Computed values

r²SCAN+rVV10 predicts that one Pt adatom at the triangular-microfaceted B step of the Cu(111) surface (remark: this method missed its lab check on barriers; the adatom is metastable, as it's lower once it enters or rearranges the surface) has an activation energy for adatom hopping on the upper terrace of 0.044 eV, an energy barrier for hops parallel to the step, at its lower edge of 0.547 eV, an E$_{a}$ for step descent by hopping (initial state at the upper step edge) of 0.995 eV, an Ehrlich–Schwoebel barrier for hopping (step-descent saddle energy minus terrace saddle energy) of 0.832 eV, an activation energy for step descent via the exchange mechanism, starting at the upper edge of 0.019 eV and a ΔE$_{ES}$ for the exchange mechanism, E$_{TS}$(descent) − E$_{TS}$(terrace) of -0.144 eV.